crystal; space group; case; functional; remark; result
4H-silicon carbide; -; Zn_Si defect, 4H polytype, charge +1, spin 3/2, on the hexagonal site of Si, about C3v symmetry, nucleus: Si with 4 C at 1.87 to 1.89 Å, 1.87 Å from the atom with the most spin, mean of 3 alike; DD-PBE0 on HSE06 geometries; -; local spin population from Voronoi analysis 0.009 electrons
HfO2; Pca21; interstitial H, charge 0, spin 1/2, about C1 symmetry, nucleus: O with 4 Hf at 2.11 to 2.27 Å, 2.62 Å from the atom with the most spin; r2SCAN on HSE06 geometries; "this charge is never the stable one; the electron may be partly the host's own"; local spin population from Voronoi analysis 0.071 electrons
cubic yttria; Ia-3; N_O defect, charge +3, spin 1, about C1 symmetry, nucleus: Y with 5 O at 2.12 to 2.28 Å and 1 N at 2.68 Å, 2.68 Å from the atom with the most spin; DD-PBE0 on HSE06 geometries; this charge is never the stable one; local spin population from Voronoi analysis 0.011 electrons
alpha-quartz silicon dioxide; P3_221; Na_i defect, charge 0, spin 1/2, about C1 symmetry, nucleus: Si with 4 O at 1.69 to 1.76 Å, with the most spin; DD-PBE0 on HSE06 geometries; this charge is never the stable one; local spin population from Voronoi analysis 0.589 electrons
diamond cubic Si; Fd-3m; Au on Si's site next to interstitial C, charge 0, spin 3/2, about Cs symmetry, nucleus: Si with 4 Si at 2.32 to 2.36 Å, 3.39 Å from the atom with the most spin, mean of 2 alike; r2SCAN on HSE06 geometries; "a state with opposed spins is lower; the ground state is unsure"; local spin population from Voronoi analysis 0.075 electrons
c-indium(III) oxide; -; Co_In defect, charge 0, spin 2, on the In site with 6 O at a mean 2.18 Å, about S6 symmetry, nucleus: In with 6 O at 2.13 to 2.24 Å, 3.81 Å from the atom with the most spin, mean of 6 alike; HSE; -; "local spin population from Voronoi analysis 0.002 electrons; p-orbital spin population in the atom's PAW sphere 0.001 electrons; integrated d spin density inside the atomic PAW sphere 0.001 electrons"
β-silicon nitride; P6_3/m; (V_N + C_Si) complex, charge 0, spin 1/2, on the N site with 3 Si at a mean 1.73 Å, about Cs symmetry, nucleus: Si with 4 N at 1.73 to 1.74 Å, 5.17 Å from the atom with the most spin, mean of 2 alike; r2SCAN on HSE06 geometries; -; local spin population from Voronoi analysis 0.002 electrons
wurtzite AlN; P63mc; interstitial C, charge +1, spin 1/2, about Cs symmetry, nucleus: Al with 4 N at 1.86 to 1.90 Å, 4.46 Å from the atom with the most spin, mean of 2 alike; PBEsol on HSE06 geometries; -; local spin population from Voronoi analysis 0.003 electrons
zinc-blende SiGe; F-43m; interstitial Si, an ordered alloy, charge +1, spin 1/2, about C1 symmetry, nucleus: Si with 4 Ge at 2.39 to 2.41 Å, 3.29 Å from the atom with the most spin; DD-PBE0 on HSE06 geometries; "this charge is never the stable one; sensitive to the k-mesh"; local spin population from Voronoi analysis 0.013 electrons
wurtzite zinc(II) oxide; -; (V_Zn + Sn_Zn) complex, charge +1, spin 1/2, about C1 symmetry, nucleus: Sn with 5 O at 1.92 to 2.28 Å, part of the defect, 4.41 Å from the atom with the most spin; DD-PBE0 on HSE06 geometries; -; local spin population from Voronoi analysis 0.000 electrons
sapphire (aluminum oxide); -; Y_Al defect, charge +1, spin 1/2, about C1 symmetry, nucleus: Y with 8 O at 2.06 to 3.07 Å, part of the defect, 4.19 Å from the atom with the most spin; DD-PBE0 on HSE06 geometries; -; local spin population from Voronoi analysis 0.006 electrons
HZO (HfZrO4); Pc; (V_O + V_O) complex, polar orthorhombic phase, Hf and Zr in alternate (001) planes, charge -1, spin 1/2, on the O site with 2 Hf and 2 Zr at a mean 2.19 Å and the O site with 2 Hf and 2 Zr at a mean 2.19 Å, about C1 symmetry, nucleus: Hf with 5 O at 2.03 to 2.21 Å, 3.31 Å from the atom with the most spin; PBEsol on HSE06 geometries; this charge is never the stable one; local spin population from Voronoi analysis 0.075 electrons
rutile titania; -; W_Ti defect, charge +1, spin 1/2, about D2h symmetry, nucleus: O with 2 Ti at 1.96 to 2.00 Å and 1 W at 1.98 Å, 1.98 Å from the atom with the most spin, mean of 4 alike; r2SCAN on HSE06 geometries; -; local spin population from Voronoi analysis 0.038 electrons
diamond-cubic germanium; Fd-3m; Ge_i defect, at the measured lattice, charge +1, spin 1/2, about Cs symmetry, nucleus: Ge with 4 Ge at 2.44 to 2.46 Å, 3.39 Å from the atom with the most spin, mean of 2 alike; r2SCAN on HSE06 geometries; this charge is never the stable one; local spin population from Voronoi analysis 0.013 electrons